First-principles data

monoclinic AlScCs$_{2}$S$_{4}$ [C2/c, monoclinic] by DFT-HSE06 -> net magnetic moment μ 0.00 Bohr magnetons per atom
cubic NiNaH$_{3}$ [Pm-3m, cubic] by DFT-r2SCAN -> density 3.70 g cm⁻³, cohesive energy of the solid 2.77 eV per atom
RbBiF6 [R-3] by DFT-HSE06 -> volume 27.6 Å³ per atom
orthorhombic Al$_{2}$CoLu [Cmcm, orthorhombic] by DFT-r2SCAN -> volume 16.7 Å³ per atom
tetragonal PtZr$_{7}$Mg$_{2}$ [P4/mmm, tetragonal] by DFT-r2SCAN -> ΔE$_{f}$ -0.15 eV per atom
KHgP [P63/mmc] by HSEsol -> net magnetic moment μ 0.00 Bohr magnetons per atom
cubic PbCa [Pm-3m, cubic] by DFT-PBE -> ΔE$_{f}$ -0.52 eV per atom; vs measured: PbCa (P4/mmm): formation enthalpy = -119.66 kJ/mol (298 K)
tetragonal RhBS$_{2}$ [I-42d, tetragonal] by r2SCAN+rVV10 -> volume 13.9 Å³ per atom